Simulation summary

rev-vdW-DF2 run on BN (P-6m2), sheet, 1 layer finished: cleavage energy E_cl = 0.34 J m⁻²
r²SCAN run on (110) ordered Ge0.5Si0.5O2 surface (No. 20), thickness t = 5.0 Å finished: CBM depth below vacuum = 3.77 eV
HSE run on Sr2ZrRuO6 (I4/m) finished: calculated VBM–CBM gap = 0.00 eV
r²SCAN run on (0001) Mn3Sn surface (No. 194), thickness t = 6.5 Å finished: density of states within about 0.2 eV of the Fermi energy = 0.846 states/eV per atom, spin polarization P close to the Fermi level = -42.00 %, largest on-site spin moment = 3.814 Bohr magnetons
LDA+SOC run on VGe2Sb (No. 160) finished: density of states within about 0.2 eV of the Fermi energy = 0.753 states/eV per atom, mean Fermi velocity ⟨v_F⟩ = 2.438 10⁵ m/s
GGA-PBEsol run on (110) PtPdGeSi surface (No. 26), thickness t = 9.3 Å finished: calculated VBM–CBM gap = 0.00 eV
GGA-PBEsol run on (111) L12 TaCo3 surface, thickness t = 4.1 Å finished: surface energy = 3.00 J m⁻²
LDA run on shandite-type Ni3Pb2Se2 (R-3m), Ga substituting for Pb (8-fold site), 12.5% Ga (remark: doubtful) finished: density of states within about 0.4 eV of the Fermi energy = 0.540 states/eV per atom
GGA-PBE run on (11-20) Si2CGe surface (No. 156), thickness t = 6.8 Å finished: CBM depth below vacuum = 4.24 eV
GGA-PBE run on Ti2HfCN2 (No. 156), Nb_Ti (next to 6 N), 12.5% Nb-doped, under +1% (0001) epitaxial strain finished: density of states within about 0.4 eV of the Fermi energy = 0.353 states/eV per atom
SevenNet-l3i5 (machine-learned potential) run on Zr3Te4S2, two-dimensional crystal (remark: doubtful: the cell and its end members may not have kept one structure) finished: mixing energy relative to isostructural ZrTe2 and ZrS2 sheets = -18.97 meV atom⁻¹
GGA-PBEsol run on Al3PAs2 (No. 156), V_Al^0 (next to 3 As and 1 P), supercell of 24 atoms finished: mean radial displacement of the defect's first coordination shell (positive outward) = -0.158 angstrom, max. displacement of host atoms = 0.170 angstrom